Simulation summary

According to HSE06, cobalt substituting for aluminum in aluminum antimonide (AlSb) has a shortest Co–Sb bond length, q = 0 of 2.60 Å, an off-centre displacement of the Co atom at charge 0 of 0.03 Å, a shortest Co–Sb bond length, q = -1 of 2.61 Å, an off-centre displacement of the Co atom at charge -1 of 0.04 Å, a shortest Co–Sb bond length, q = -2 of 2.55 Å and an off-centre displacement of the Co atom at charge -2 of 0.10 Å.